r2SCAN+rVV10 gives a Si atom (bonded to 2 Cl, and to 4 W of the surface) of intact adsorbed SiH2Cl2 on clean (110) surface of tungsten (at a coverage of 0.88/nm²) (remark: at best metastable, as a reacted form is lower) a min. Si-Cl bond distance of 2.06 Å, a longest Si–Cl bond length of 2.24 Å, a d_min(Si_ads–W_surf) of 2.50 Å, a d_max(Si–W_surf) of 3.06 Å and a height h above the top non-H atom of the adsorbate-free slab of 2.0 Å. r2SCAN+rVV10 predicts that a Si atom (bonded to 2 Cl and Si, and to 2 O of the surface) of intact adsorbed Si2Cl6 on hydroxylated monoclinic ZrO2(-111), with 4.5 bridging OH per nm² (coverage 0.75 per nm²) (remark: partly dissociated, with a bond stretched by over 18%; a bond of the surface opens) has a min. Si-Cl bond distance of 2.21 Å, a longest Si–Cl bond length of 2.25 Å, a silicon–silicon bond length of 2.39 Å, a d_min(Si_ads–O_surf) of 1.73 Å, a d_max(Si–O_surf) of 1.76 Å and a height h above the top non-H atom of the adsorbate-free slab of 1.1 Å.